Computed values

With rev-vdW-DF2, we obtain for KScTeSe (space group P1) a calculated E_gap of 0.96 eV. Calculations on ZrCoZnIn (space group F-43m) with vdW-DF3-opt1 yield a volume per atom of 15.9 Å³/atom. With GGA-PBEsol, we obtain for Ga2PN (space group P4/mmm) (-2.4% biaxial strain in the (001) plane) (remark: without LO-TO splitting) a highest Γ-point phonon frequency of 396 cm⁻¹. Calculations on AgZnAlTe3 (space group Cm) with TM (remark: doubtful) yield a hole effective mass (harmonic mean over directions) of 0.661 m_0.